Calculated properties

[r2SCAN meta-GGA] lanthanum yttrium mercury nitride La4Y26HgN30 (#47): magnetic moment per atom = 0.00 μ_B/atom
[r2SCAN meta-GGA] intermetallic FeNi8Cu6 (#164) (remark: the magnetic order is undecided): magnetic moment per atom = 0.00 μ_B/atom
[HSE06 hybrid DFT] Ca12Hf5GeO24 (#2): calculated band gap = 5.06 eV
[r2SCAN meta-GGA] Y3B12Se2 (#139): magnetic moment per atom = 0.00 μ_B/atom
[r2SCAN+U] nickel scandium hafnium oxide NiSc2HfO6 (#146) (remark: the magnetic order is undecided): largest site-resolved magnetic moment = 1.71 μ_B, μ_0M_s = 0.20 T, magnetic energy difference ΔE = E_other − EFM (lowest-energy other order) = -0.1 meV per magnetic atom
[r2SCAN+D4] La7O8Te2 (#107): E_exf per unit area = 38.4 meV Å⁻², exfoliation energy without dispersion correction = 32.8 meV Å⁻²
[r2SCAN, initial state alone] strontium zinc silicide SrZnSi (#194), element: Sr: site-averaged Sr 3d5/2 BE (initial-state approximation) = 132.91 eV, largest initial-state Sr 3d5/2 core-level shift between any two sites = 0.00 eV
[r2SCAN+rVV10, against HSE06's band edges] GaAlTe2 (R3m), interstitial H: donor transition level below the conduction band minimum = 1.08 eV, acceptor energy level EA measured from the top of the valence band = 0.20 eV, depth of the deepest CTL from the closest band edge = 0.20 eV, formation energy of interstitial H⁺ with the Fermi level at the valence band maximum = 1.14 eV
[HSE06 hybrid DFT] calcium gallium oxide Ca4Ga6O13 (#217): ΔEf = -2.36 eV atom⁻¹
[r2SCAN+U] thallium iron molybdenum oxide TlFe7Mo12O48 (#1), (100) facet, on: cation: adsorption energy of H2O at a cation site = -0.97 eV, adsorption energy of NH3 at a cation site = -1.40 eV, relative energy of adsorption ΔEad(H2O) − ΔEad(NH3) at a surface metal or metalloid ion = 0.43 eV
[r2SCAN meta-GGA] Fe4Ni5Al10 (P4/m), (110) surface: surface energy σ = 2.04 J/m^2
[r2SCAN meta-GGA] Li3CuO2 (Ibam): mass density = 3.53 g/cm³, decomposition energy ΔEd (compound minus competing phases) = 22 meV per atom, cohesive energy Ec = 4.01 eV atom⁻¹